DFT results

formula	symmetry	system	theory	remark	result
Hf4Ir4Co2Ni2AlGa3	Fmm2	-	r²SCAN	doubtful: it includes the strain energy of another functional's geometry	E_f -0.77 eV atom⁻¹
In4GeS3	No. 59	(001) surface plane, 8.5 Å thin film	LDA	-	vacuum work function 4.59 eV